Within BEEF-vdW, Ca4Hf3O12Ru (P4/mmm, #123) is found to have a DOS within ~0.4 eV of EF of 0.132 states/eV per atom, a spin polarisation near the Fermi level of -45.62 % and a maximum local spin moment of 1.458 μ_B.